First-principles data

[r2SCAN meta-GGA] Y₃PtGa₅ (P6̄2m): reflectance at 450 nm = 56 %, reflectance at 550 nm = 55 %, reflectance at 633 nm = 56 %, reflectance at 650 nm = 55 %
[r2SCAN meta-GGA] Sr₂Ag₃Ga (Pmm2): 4d orbital population per Ag atom (occupied states) = 9.9, centroid of the occupied Ag 4d PDOS (E_F = 0) = -5.00 eV, 4s orbital population per Ga atom (occupied states) = 1.6, centroid of the occupied Ga 4s PDOS (E_F = 0) = -6.07 eV, 4p orbital population per Ga atom (occupied states) = 2.9, centroid of the occupied Ga 4p PDOS (E_F = 0) = -1.68 eV
[r2SCAN+rVV10] VWTe₄ (Cm): compression modulus = 46 GPa
[r2SCAN+U] Ba3GaPu2O9 (P3): ΔE_hull = 23 meV per atom, calculated density = 8.10 g/cm3